Computed values

- MgNiN (space group P4/mmm): PBEsol+SOC (remark: doubtful) magnetization M 0.1 μB/atom
- Cu<sub>8</sub>Au<sub>7</sub>V (space group I4/mmm), dopant pair: middle: HISS (remark: doubtful) total magnetization of the cell 5.95 μ_B
- GaRu<sub>4</sub>Ti<sub>5</sub> (space group P4/mmm), Al-for-Ga substitution (Al<sub>Ga</sub>), site fraction 1/4: r2SCAN+SOC density of states within about 0.4 eV of the Fermi energy 0.533 states/eV per atom
- Sn<sub>5</sub>Ge<sub>5</sub>Si<sub>6</sub> (space group P1), neutral Ge vacancy (V<sub>Ge</sub>) (site 2 of 5), 32-atom cell, μ<sub>i</sub> = μ<sub>i</sub>(pure element): PBEsol+D3(BJ) (remark: doubtful: it includes the strain energy of another functional's geometry) defect formation enthalpy ΔH<sub>f</sub> 1.0 eV
- Nb<sub>2</sub>TaCN<sub>2</sub> (space group P3m1), Se-for-C substitution (Se<sub>C</sub>) (site 1 of 2), site fraction 1/8: hybrid DFT (HSE06) substitutional energy 4.5 eV
- GaFe<sub>4</sub>Sc (space group F-43m), Co-for-Fe substitution (Co<sub>Fe</sub>), site fraction 1/16: DFT (r2SCAN) substitutional energy -0.4 eV
- MoNbTa<sub>2</sub>S<sub>8</sub> (space group Pmm2), Te-for-S substitution (Te<sub>S</sub>) (next to 2 Mo and 1 Ta), site fraction 1/16: rVV10 substitutional energy 1.2 eV
- Ru<sub>2</sub>Ba<sub>2</sub>AsP (space group Imma): DFT (r2SCAN) enthalpy of formation -0.9 eV atom⁻¹